Simulation summary

InGaAl2P4 (Cm)
functional: DFT-PBEsol
remark: doubtful
CBM effective mass: 0.34 m_0

rutile SnO2
functional: DFT (LDA)
lowest zone-center optical phonon frequency (negative if imaginary): 54.22 cm^-1

hexagonal diamond Si (P63/mmc), +1% biaxial strain in the (10-10) plane, other dimensions held
functional: DFT-PBE
harmonic average of the effective mass of holes over crystal directions: 0.256 m_0
E_strain: 2.806 meV/atom
mean biaxial stress (tension positive): 2.166 GPa
measured: unstrained Si (phase not stated): hole mass = 0.16 m_e (lowest hole mass)

LiNO3 (R-3c)
functional: GW (G0W0@PBE)
calculated minimum direct band gap: 7.181 eV

HfSe2, 2D sheet
functional: DFT (r2SCAN)
EA: 4.91 eV

Sc2Al2C2Sn (R3m)
functional: DFT-PBEsol
formation enthalpy: 0.01 eV atom⁻¹

RhPt (R-3m)
functional: DFT-PBE
mean atomic volume: 14.8 Å3/atom

Ta2NbSi6 (C222), -1.2% uniaxial strain along [010]
functional: DFT-PBEsol
first-shell Ta bond distance (max.): 2.809 Å
mean ε_trans: 0.196 %